First-principles data

Task: estimate the optB86b-vdW result for a bilayer of GaSe-type GaInSe2 (Se-Ga-In-Se from the bottom) in AbbA AccA stacking (sites lettered from the bottom, anions in capitals) (remark: not checked against measurements; sensitive to the choice of valence shells).
Answer: energy referenced to the AbbA BaaB stacking configuration 76.43 meV per unit cell and perpendicular distance between facing atomic planes of neighbouring layers 3.798 Å

Q: What does r²SCAN give for N substituting for Se at the Se core of a 30° Shockley partial in ZnSe (space group F-43m) (Burgers vector 1/6⟨112⟩, line along ⟨110⟩, glide plane (111), lowest core structure found, one defect per 16.0 Å of line) (remark: this method missed its lab check in Si; includes the potential of a charged line, which depends on the cell)?
A: The binding energy to the dislocation in charge state -1 (positive = attractive) is -0.19 eV.